With r2SCAN meta-GGA, we obtain for the (001) face of WInO4 in P21/c, monoclinic (d_slab = 10.6 Å) an ionization potential of 6.2 eV.

With r2SCAN meta-GGA, we obtain for the (100) surface of NaMg2AlSe4 in I-42m (15.7 Å film) an ionization potential of 5.8 eV.

Calculations on the (100) surface of CdHg2Zn2Te5 in C2 (20.0 Å film) with r2SCAN meta-GGA yield an ionization potential of 5.6 eV.

With vdW-DF-cx, we obtain for a sheet of Pb5S2I6 in C2/m (1 layer) an ionization potential of 6.0 eV.

With r2SCAN+SOC, we obtain for the (110) face of Cd2OS in Cmc21, orthorhombic (d_slab = 10.5 Å) (remark: doubtful: the cells may differ in a second way, such as a distortion that only some of them made, so their differences needn't come from the stated change) an ionization potential of 5.8 eV.

Calculations on the (11-20) surface of CdZn4S2Se3 in R3m (7.9 Å film) with HSE06 hybrid DFT yield an ionization potential of 6.5 eV.

Calculations on the (100) face of MgHgTe2 in Pmn21, orthorhombic (d_slab = 6.9 Å) with HISS+SOC yield an ionization potential of 5.8 eV.

With GGA-PBEsol, we obtain for the (010) face of Sr2HfTe4 in Pbam, orthorhombic (d_slab = 13.1 Å) an ionization potential of 4.5 eV.

Calculations on the (100) surface of Co2Ge3O8 in C2/m (4.8 Å film) with r2SCAN+rVV10 yield an ionization potential of 4.9 eV.

With HSE06 hybrid DFT, we obtain for the (11-20) face of Sn2GeSe3 in P3m1, trigonal (d_slab = 8.2 Å) an ionization potential of 5.0 eV.

Calculations on the (110) face of elpasolite K2NaCrF6 (d_slab = 11.7 Å) with HISS yield an ionization potential of 8.1 eV.

Calculations on a thin film exposing the (100) face of Na3H2I (thickness t ≈ 9 Å (ordered-cell indices), K substitution at the outermost Na sites) with HISS yield an ionization potential of 4.9 eV.

With GGA-PBEsol, we obtain for the (001) face of GdBiO4 in P21/c, monoclinic (d_slab = 7.7 Å) an ionization potential of 5.9 eV.

With HSE06 hybrid DFT, we obtain for the (001) face of InGaAl2O6 in C2/c, monoclinic (d_slab = 7.8 Å) an ionization potential of 7.6 eV.

Calculations on the (100) face of KNa2VSe4 in I-42m, tetragonal (d_slab = 3.7 Å) with r2SCAN meta-GGA yield an ionization potential of 5.6 eV.

With GGA-PBEsol, we obtain for the (100) face of Zn6S5Te in C2, monoclinic (d_slab = 11.6 Å) an ionization potential of 5.6 eV.

Calculations on the (11-20) face of CdHgSSe in P3m1, trigonal (d_slab = 8.5 Å) with GGA-PBEsol yield an ionization potential of 5.7 eV.

Calculations on the (010) face of Sn6S2SeTe3 in C2/m, monoclinic (d_slab = 12.9 Å) with HSE06 hybrid DFT yield an ionization potential of 4.7 eV.

With GGA-PBEsol, we obtain for the (11-20) face of Al2B2P3As in P3m1, trigonal (d_slab = 7.0 Å) an ionization potential of 5.3 eV.

With rSCAN, we obtain for the (11-20) face of ZnAl4As4Se in R3m, rhombohedral (d_slab = 8.0 Å) an ionization potential of 5.7 eV.

With SCAN+rVV10, we obtain for the (100) face of Ba2MgAs2 in Cmc21, orthorhombic (d_slab = 6.8 Å) an ionization potential of 3.3 eV.

Calculations on the (100) face of LiMgBN2 in I-4m2, tetragonal (d_slab = 11.3 Å) with HSEsol yield an ionization potential of 5.6 eV.

Calculations on the (100) face of In3AsSSe2 in Pmn21, orthorhombic (d_slab = 4.1 Å) with HSE06 hybrid DFT yield an ionization potential of 6.3 eV.

Calculations on the (100) surface of TiRuO3 in P21/m (10.4 Å film) with HSE06 hybrid DFT yield an ionization potential of 5.8 eV.